Calculated properties

The (110) surface of Heusler Rh2MnSn (Fm-3m) was studied in r2SCAN meta-GGA, where its E_surf equals 1.56 J/m2.

Within r²SCAN+rVV10, the (0001) facet of SbSiSe₃ (R3̄) is found to have an E_surf of 0.14 J/m2.